Calculated properties

thermal ALD of MoSi2 on Si-terminated hexagonal MoSi2(10-11) from Mo(N(CH3)2)4, then SiH4, then H2, doses: 10 Pa for 2 s then 100 Pa for 10 s then 100 Pa for 10 s, with 5 s purges by a mean-field microkinetic model on rev-vdW-DF2 (worse than guessing on published processes) (remark: this model missed its lab check; growth from the precursor alone may be false; the model has no sink for the precursor's carbon, so any that stays limits growth; saturation is unsure, as dense layers rebuild the surface; unlimited, CVD-like growth from an endless supply of gas, with solid C favoured; the precursor alone deposits more if its residues can form a compound) → net growth per cycle of molybdenum at a deposition temperature of 400 °C 4500 atoms/nm², net growth per cycle of silicon at a deposition temperature of 400 °C 9000 atoms/nm²